DFT-r2SCAN run on cubic AlN [No. 216], +1.12% shear deformation between [110] and [001] finished: computed electronic band gap = 3.88 eV; vs experimental value: unstrained AlN (zincblende, F-43m): band gap 5.34 eV